Computed values

| compound | system | functional | remark | ¹⁷O quadrupole coupling C_Q (eQV_zz/h) [MHz] | η_Q |
|---|---|---|---|---|---|
| reduced-density amorphous InGaZnO4 (ρ = 4.75 g cm⁻³) | O atom (bonded to 1 In and 2 Zn; 3.60 Å from the defect) at an O vacancy (charge 0; the missing O was bonded to 1 In, 1 Ga and 1 Zn; nearest metals In at 1.7 Å, Ga at 1.7 Å, Zn at 2.4 Å, Ga at 3.0 Å and Zn at 3.7 Å) | DFT (r2SCAN) | such values missed their lab check; a learned potential made the glass | 5.46 | 0.49 |